DFT results

* the gas-phase reaction TiCl3(hfac) → TiCl3 + hfac, hfac: hexafluoroacetylacetonato: PBE0-D3(BJ) shortest Ti-O distance to the leaving ligand in the reactant 1.946 angstrom, r_max(Ti–O), leaving ligand, reactant 2.076 angstrom, summed Wiberg-Mayer bond order to the departing ligand 0.95, QTAIM charge of the leaving ligand in the reactant -0.63 e, electronic dissociation energy to frozen fragments 465 kJ mol⁻¹